Q: What does TASK give for O vacancy with added S near the amorphous HfO2/amorphous In2O3 interface (0.0 Å into the amorphous HfO2 from interface 1) (remark: one site in one model; one charge is only metastable; the glass itself may hold the carrier; the defect moves or rebonds away from this site; includes a wider rearrangement of the stack; an unsure charge correction; its depth differs with its charge; the same calculation in HSE06 missed its lab check)?
A: The transition level above valence band of amorphous In2O3 (+5/+4) is -0.28 eV and the transition level above valence band of amorphous In2O3 (+4/+3) is 2.23 eV.